r2SCAN+rVV10 run on ordered Ga1.75Al0.25O3 (R-3), (10-11)-oriented surface finished: surface formation energy = 1.8 J m-2
DFT-r2SCAN run on AlCdAsS (Pmn21) finished: K_0 = 67 GPa
r2SCANh run on CdAg2SiTeSe3 (Cm) finished: net spin moment = 0.0 μ_B/atom
DFT-r2SCAN run on TaSc4C4Br (P63/mmc) finished: net spin moment = 0.0 μ_B/atom
DFT-r2SCAN run on ordered NiGe0.25Si0.75 (P21/m), V_Ni (q = 0) defect finished: total magnetic moment difference (cell with one vacancy minus perfect cell) = 0.00 Bohr magnetons
r2SCAN+rVV10 run on ordered Ba0.2Sr0.8O (R-3m) finished: K_0 = 92 GPa
DFT-r2SCAN run on NiYSi (I41md) finished: formation energy per atom = -0.8 eV/atom
DFT-r2SCAN run on V5Mn2Ru (P4/mmm), (103) surface finished: surface formation energy = 2.9 J m-2